RPBE predicts that Ag_Al at the Σ5 (310)[001] STGB in L1₂ Al3Sc (one segregated atom for every 1.06 nm² of boundary) (remark: not checked against measurements) has a change in Griffith work of interfacial separation per solute atom (Rice-Wang, negative if embrittling), solute kept at the site where cleavage finds it of 0.39 eV.

ωB97M-V/SMD//B3LYP-D4 predicts that the Si-Ge bond-breaking step in wet etching of SiGe (modeled by the Si(GeH3)(OH)2-GeH3 cluster) by liquid water (associative pathway in pure water, 2 extra explicit H2O) (remark: this method missed its lab check; the change with temperature is unreliable; ωB97M-V's barriers for Ge and SiGe are far above those from measured etch rates) has a ΔG‡ at 80 °C (maximum rise in G from the reactants or any prior minimum) of 88.2 kJ mol⁻¹, a per-bond log10 TST rate (rate in s⁻¹) in water alone at T = 80 °C of -0.2, a ΔG‡ at 160 °C (maximum rise in G from the reactants or any prior minimum) of 100.9 kJ mol⁻¹ and a per-bond log10 TST rate (rate in s⁻¹) in water alone at T = 160 °C of 0.8.

r2SCAN+rVV10//rev-vdW-DF2 predicts that O3(ads) → O2(ads) + O(ads) on Rh(211) with 1.7 nm⁻² of preadsorbed hexafluoroacetylacetonate (1.78 nm² cell, hfac: hexafluoroacetylacetonate) (remark: not checked against measurements; it may split as it lands; the layer has a lower arrangement that the search missed; the search may have missed a lower arrangement of the layer; the slab's lower magnetic state isn't used) has a Δ_rE for separately adsorbed species of -2.80 eV.

HSE06 gives a vacant O site adjacent to a Cl-on-O substitution in baddeleyite (ZrO2) (charge +2, spin 1/2, on the O site with 3 Zr at a mean 2.09 Å and the O site with 3 Zr at a mean 2.09 Å, about C1 symmetry, nucleus: Cl with 4 Zr at 2.43 to 3.01 Å and 4 O at 2.70 to 2.77 Å, part of the defect, 3.88 Å from the atom with the most spin) (remark: the isotropic part lacks core polarization; in a test radical the isotropic part was over 25% off the all-electron value) a smallest-magnitude principal value of the ³⁵Cl hyperfine tensor of 33.2 MHz, a principal component of A(³⁵Cl) with the second-largest magnitude of 33.6 MHz and a largest-magnitude principal component of A(³⁵Cl) of 44.4 MHz.

HSE06 gives O at an interstitial site in amorphous In-Zn oxide (In:Zn = 1:3 at. ratio) (at a site where it rests at charge 0 as a peroxide ion, with O bonded to Zn at 2.01 Å, Zn at 2.09 Å, In at 2.21 Å, and O bonded to Zn at 1.97 Å, In at 2.15 Å) (remark: a learned potential made the glass; not checked against measurements, and a related check on crystals missed; the RPA puts such levels lower in energy; one site in one model) an E_c − ε(0/2−) of 0.45 eV.

optB88-vdW//rev-vdW-DF2 gives the reaction Ru(Me-amd)2(CO)2* → Ru(CH3NC(CH3)NCH2)(Me-amd)(CO)2* + H* on Ru(10-15) precovered with 5.9 CO per nm² (1.69 nm² cell, Me-amd: N,N'-dimethylacetamidinate) (remark: the same calculation in rev-vdW-DF2 missed its lab check on clean surfaces' barriers; any barrier to entering the layer is left out) an E_TS − E(gas-phase reactant) of -4.09 eV.

r2SCAN gives a Mg-on-Sc substitution adjacent to a Mg-on-Sc substitution in cubic Sc2O3 (q = 0, sites: Sc (6 O at 2.08–2.16 Å) and Sc (6 O at 2.12 Å)) (remark: such values missed their lab check, which had only other elements) an initial-state chemical shift of the scandium 2p binding energy for one atom 3.6 Å from the centre of the defect, referenced to the perfect lattice of -0.06 eV, an initial-state chemical shift of the scandium 2p binding energy for one atom 4.3 Å from the centre of the defect, referenced to the perfect lattice of -0.04 eV and an initial-state chemical shift of the scandium 2p binding energy for one atom 4.5 Å from the centre of the defect, referenced to the perfect lattice of -0.02 eV.

rev-vdW-DF2 gives gaseous Cr(C7H8)(C7H5N) (C7H8 has SMILES Cc1ccccc1, C7H5N has SMILES N#Cc1ccccc1) (from the crystal with space group Pbca, 8 formula units per primitive cell) a dipole moment μ of 4.82 D, a harmonic frequency of the softest vibrational mode of 33 cm^-1 and a mean distance between bonded chromium and carbon atoms of 2.139 Å.

ωB97M-V//ωB97X-D3(BJ) gives the gas-phase reaction Hf(CH3O)3Cp + Si(OH)2(OSiH3)2 → Hf(OSi(OH)(OSiH3)2)(CH3O)3 + CpH (second reactant: a molecular model of a geminal silanol; surface modeled: silica) (remark: not checked against measurements) a ΔG of reaction at 100 °C and 1 bar of -16.7 kJ mol⁻¹, a ΔG of reaction at 200 °C and 1 bar of -15.2 kJ mol⁻¹, a ΔG of reaction at 300 °C and 1 bar of -13.5 kJ mol⁻¹ and a ΔG of reaction at 400 °C and 1 bar of -11.7 kJ mol⁻¹.

r2SCAN gives interstitial H adjacent to a vacant As site in CuAu-I ordered InGaAs2 (In and Ga in alternate (001) planes (the real alloy is mostly random), charge +2, C2v symmetry, atom: the defect's H, with 2 In as neighbours) (remark: the structure may be metastable in r2SCAN) an on-site IFC along the stiffest principal axis (rest of the lattice fixed) of 3.31 eV/Å², an on-site IFC (intermediate axis, other atoms fixed) of 1.71 eV/Å², a lowest eigenvalue of the single-atom Hessian (all other atoms frozen) of 1.14 eV/Å² and a ΔZPE (H − D, harmonic approximation) of 39 meV.

RPBE//rev-vdW-DF2 gives O adatom overlayer on Ir(100) (A = 1.19 nm²) an E_f per adsorbate at 14.3 nm⁻² (average, referenced to O2(g)) of -1.09 eV and an E_f per adsorbate at 15.9 nm⁻² (average, referenced to O2(g)) of -0.76 eV.

r2SCAN-D4/SMD//B3LYP-D4 gives the breaking of the silicon–silicon bond in Si(OH)3-Si(SiH3)2GeH3 (a molecular model of SiGe) by the HF2⁻ ion in water (3 additional explicit water molecules, 1 M etchant, associative mechanism) (remark: this method missed its lab check) a ΔG‡ at 25 °C (maximum rise in G from the reactants or any prior minimum) of 36.3 kJ mol⁻¹ and a common logarithm of the transition-state theory (TST) rate per bond per second in 1 molar etchant at 25 °C of 6.4.

r2SCAN gives a single Br atom inserted into amorphous TaN (in one cell, at the most stable site, with nearby atoms Ta 2.67, Ta 2.70, N 2.74, Ta 2.88, Ta 2.88, N 2.94, Ta 3.02 Å away) (remark: a most stable site has a host atom moved to another place, and a lower one may have been missed; a learned potential made the glass) a Bader charge on Br of -0.61 e, an estimated bromine partial volume v_Br of 24.9 Å³ and a greatest distance moved by a host atom (one of the nitrogen atoms) of 3.11 Å.

r2SCAN gives a Ga atom (bonded to 4 O; 2.68 Å from the defect) at an O vacancy holding one H (charge +1; as H on metal; the missing O was bonded to 2 Ga and 1 Zn; nearest metals Ga at 1.8 Å, Ga at 2.7 Å, Zn at 3.0 Å, Zn at 3.5 Å and Ga at 3.6 Å) in amorphous Ga-Zn oxide (Ga:Zn = 1:1) (remark: not checked against measurements; a learned potential made the glass; without the cell's charged background, about 0.2 eV higher per unit of positive charge; with the core hole its sign may differ) an initial-state Ga 1s core-level binding energy shift relative to the Ga average in the defect-free film of 0.82 eV and an initial-state Ga 1s core-level binding energy shift relative to the same atom in the defect-free structure of 0.57 eV.

r2SCAN ΔSCF predicts that a Ga atom (neighbours O at 1.86, 1.87 and 1.88 Å; H at 1.58 Å; nearest metal Ga at 3.03 Å; 1.58 Å from the defect) at an O vacancy holding one H (charge -1; as H on metal; the missing O was bonded to 1 In and 2 Ga; nearest metals Ga at 1.8 Å, Ga at 2.0 Å, In at 2.5 Å, Zn at 3.3 Å and Ga at 3.4 Å) in amorphous InGaZnO_x (In/Ga/Zn molar ratio 1/4/1) (remark: not checked against measurements; a learned potential made the glass; it may ionize in a larger cell; metals trap two of the electrons, and in HSE06 such forms are almost never as stable as charge +1; without the cell's charged background, about 0.2 eV higher per unit of positive charge) has a gallium 2p core-level binding energy minus its mean value in the film without defects of 0.14 eV.

HISS gives N on the B site in h-BN (net magnetization 0 μB (q = +2), 1 μB (q = +1)) (remark: such values missed their lab check) a photon energy of vertical emission on electron capture at charge +2, if radiative of 5.30 eV and an E_abs for hole photoemission to the valence band from q = +2 (vertical) of 0.96 eV.

r2SCAN gives a Co-on-B substitution in Al7 B1 N8 (Cm) (ordered phase of the alloy) a number of unpaired electrons (q = +2) of 0.0, a number of unpaired electrons (q = +1) of 5, a number of unpaired electrons (q = 0) of 4, a number of unpaired electrons (q = -1) of 3, a number of unpaired electrons (q = -2) of 2 and a Co site-projected magnetic moment inside the PAW augmentation sphere, defect charge +1 of 3.01 μ_B.

r2SCAN gives an In atom (bonded to 5 O and 1 H; to 5 O without the defect; 2.02 Å from the defect) at an O vacancy holding one H (charge +1; as H on metal; the missing O was bonded to 4 In; nearest metals In at 2.3 Å, In at 2.4 Å, In at 2.5 Å, In at 2.5 Å and In at 3.0 Å) in In2O3 with an amorphous structure (remark: not checked against measurements; a learned potential made the glass; without the cell's charged background, about 0.2 eV higher per unit of positive charge; with the core hole its sign may differ) an initial-state In 1s core-level binding energy shift relative to the In average in the defect-free film of -0.55 eV and an initial-state In 1s core-level binding energy shift relative to the same atom in the defect-free structure of -0.12 eV.

r2SCAN predicts that an In atom (with a share of the trapped electrons; neighbours O at 2.03, 2.11 and 2.27 Å; nearest metal In at 2.73 Å; 4.74 Å from the defect) at interstitial H (charge -1; as a hydroxyl; nearest metals Ga at 2.4 Å, Ga at 2.6 Å, Ga at 2.6 Å, In at 2.7 Å and In at 3.4 Å) in non-crystalline In-Ga oxide of metal composition In:Ga = 1:1 (remark: not checked against measurements; a learned potential made the glass; metals trap two of the electrons, and in HSE06 such forms are almost never as stable as charge +1; without the cell's charged background, about 0.2 eV higher per unit of positive charge; with the core hole its sign may differ) has an initial-state In 1s core-level binding energy shift relative to the In average in the defect-free film of 0.07 eV and an initial-state In 1s core-level binding energy shift relative to the same atom in the defect-free structure of 0.00 eV.

HSE06 gives a Hf-on-Al substitution adjacent to a Cl-on-O substitution in corundum (Al2O3) (charge +1, spin 1/2, about C1 symmetry, nucleus: Hf with 5 O at 2.00 to 2.22 Å and 1 Cl at 2.37 Å, part of the defect and with the most spin) (remark: hardly checked against measurements for such a metal; the orbital term is left out, and may be large; the isotropic part lacks core polarization) an isotropic component of the ¹⁷⁷Hf hyperfine tensor of -65.5 MHz and a ¹⁷⁷Hf anisotropic hyperfine parameter b (A∥ = a + 2b) of -18.0 MHz.

PBEsol predicts that the Sn_2 cluster on the clean wurtzite ZnO(10-10) surface (lowest-energy structure found, unreacted with the surface) (remark: the same calculation in r2SCAN+rVV10 missed its lab check; rests on an intact structure that is metastable against reacting with the surface) has a binding energy per atom relative to isolated adatoms (positive = bound) of 0.46 eV and an E_(N−1) + E_1 − E_N (adsorbed clusters and isolated adatom) of 0.91 eV.

TASK gives interstitial Ag near the interface of amorphous Al2O3 on amorphous InGa3Zn2O8 (1.5 Å into the amorphous InGa3Zn2O8 from interface 2, bonded to 4 O at charge +3, bonded to 3 O + 1 Zn at charge +1) (remark: one site in one model; includes a wider rearrangement of the stack; the defect moves or rebonds away from this site; not converged with the cell's size) an effective correlation energy U (negative for negative-U behavior), charge state +2 of -0.28 eV.

r2SCAN+rVV10 + spin-orbit coupling gives InSe (monolayer, freestanding) with NO in place of one selenium atom (remark: such values missed their lab check) an ε(0/−) − E_v of 0.92 eV, an E_c − ε(0/−) of 1.13 eV and an absolute (0/-1) transition level (vacuum level = 0) of -5.32 eV.

r2SCAN-D4//ωB97X-D3(BJ) predicts that the gas-phase dissociative ionization e⁻ + V(NtBu)H3 → V(NtBu)H2⁺ (rearranged) + H + 2 e⁻ (remark: not checked against measurements) has a 0 K thermochemical limit for the reaction of 8.67 eV.

RPBE-D3//r2SCAN+rVV10 gives RuCp2 adsorbed on AlN(10-10), with one OH on each top Al and one H on each top N (undissociated, 1.08 molecules/nm²) (remark: not checked against measurements; the surface is metastable, as it has a lower form) a ΔE_ads (negative means binding) of -0.54 eV.

r2SCAN gives an O atom (bonded to 2 Ga and 1 Zn; 2.69 Å from the defect) at an O vacancy with one H 4.1 Å away (charge -1; as H on metal; the missing O was bonded to 2 Ga and 1 Zn; the metals nearest to the vacant site are Zn at 1.3 Å, Ga at 1.4 Å, Ga at 2.5 Å, Ga at 3.3 Å and Ga at 3.7 Å) in non-crystalline Ga-Zn oxide of metal composition Ga:Zn = 2:1 (remark: such values missed their lab check; a learned potential made the glass; metals trap two of the electrons; includes a lasting rearrangement of the glass) a ¹⁷O C_Q of 3.76 MHz and an asymmetry parameter of the nuclear quadrupole interaction of 0.30.

r2SCAN gives GaAlAs2 (P-4m2) with Si on 12.5% of the Al sites (1.4×10²¹ cm⁻³) (ordered alloy, periodic array of neutral dopants, at the undoped r2SCAN lattice, no spin-orbit coupling) (remark: the same calculation in HSE06 missed its lab check) a calculated change in E_g with doping (host-like valence edge to host-like conduction edge) of -0.015 eV.

r2SCAN on HSE06 geometries gives F on O's site next to a vacancy of La in hexagonal La2O3 (P-3m1) (charge -3, spin 1/2, on the O site with 4 La at a mean 2.39 Å, about Cs symmetry, nucleus: La with 7 O at 2.37 to 2.80 Å, 3.86 Å from the atom with the most spin) (remark: hardly checked against measurements for such a metal; the orbital term is left out, and may be large; the isotropic part lacks core polarization) a ¹³⁹La isotropic hyperfine coupling constant of -6.98 MHz and an axial component T of the ¹³⁹La A-tensor (A∥ = a_iso + 2T) of 4.01 MHz.

transition-state theory on r2SCAN+rVV10 gives the reaction Al-O + HCl → Al-Cl + H-O of one molecule with one Al-O bond in amorphous Al2SiO5 (at one 1.92 Å bond picked for a low transition state, with the attacked Al bonded to 5 O, and the leaving O to 3 Al at angles of 124° and 127° to the bond) (remark: not checked against measurements; a learned potential made the glass; may be several orders of magnitude too high; the search is unsure in glasses with a metal; no tunnelling or back reaction) an intrinsic rate constant at 25 °C with the molecule in place at the bond (log10 of the value in s⁻¹) of 7.1 and a base-10 logarithm of the per-bond reaction rate in s⁻¹ under equilibrium with the gas phase (p = 1 bar, T = 25 °C) of 7.1.

rev-vdW-DF2 with spin-orbit coupling predicts that α-In2Se3-structured bilayer In2S3 with cation coordination 6-4-4-6 and site sequence AcBbA BcCaB from bottom to top (compressive normal stress of 4 GPa across the layers, letters run bottom to top, capital letters denote anions) (remark: not checked against measurements; a layer's own planes slip at some shifts, so it may keep its form only by symmetry) has an E_v relative to the top-surface vacuum level (maximum at k = 0.33 × ΓM from Γ) of -7.219 eV, a layer 1 contribution to the VBM (layers counted from the bottom) of 98 %, a layer 2 contribution to the VBM (layers counted from the bottom) of 2 %, a CBM energy at the Γ point referenced to the top-surface vacuum level of -6.295 eV, a proportion of the conduction-band-edge state localised in layer 1 from the bottom of 44 % and a proportion of the conduction-band-edge state localised in layer 2 from the bottom of 56 %.

r2SCAN with a full core hole predicts that an O atom (neighbours Ga at 1.94 Å (which has 5 O), In at 2.05 Å (6 O), In at 2.09 Å (6 O)) in non-crystalline In-Ga oxide of metal composition In:Ga = 3:1 (pristine, quenched model 7, 1 eV broadening, energies calibrated against the measured ZnO peak) (remark: not checked against measurements; a learned potential made the glass) has an O K-edge XAS peak cross-section (1st of 3 peaks) of 0.91 Mb, a peak absorption cross section at the oxygen K edge (2nd peak out of 3) of 0.63 Mb and an oxygen K-edge X-ray absorption cross section at peak 3 of 3 of 1.01 Mb.

rev-vdW-DF2 on r2SCAN+rVV10 geometries gives the reaction Si-O + NH3 → Si-NH2 + H-O of one molecule with one Si-O bond in amorphous La2Si2O7 (at one 1.61 Å bond picked as typical, with the attacked Si bonded to 4 O, and the leaving O to 1 Si and 2 La at angles of 95° and 139° to the bond) (remark: not checked against measurements; a learned potential made the glass; other bonds change too; the search is unsure in glasses with a metal) an energy of the pre-reaction complex relative to the gas-phase molecule and the bare glass of 0.27 eV.